Computed values

PBE+U gives BiCsFe2O5 [P2/c] a volumetric mass density of 6.05 g/cm³. r²SCAN+rVV10 predicts that Fr2KYCl6 [I4/m] has a volumetric mass density of 3.82 g/cm³. r²SCAN+U gives weberite CrF7Na2Ni a volumetric mass density of 3.55 g/cm³ and an energy above the convex hull of competing phases of 2 meV per atom. HSE06 predicts that RbNa2Bi [Fm-3m] has a theoretical energy band gap of 0.43 eV.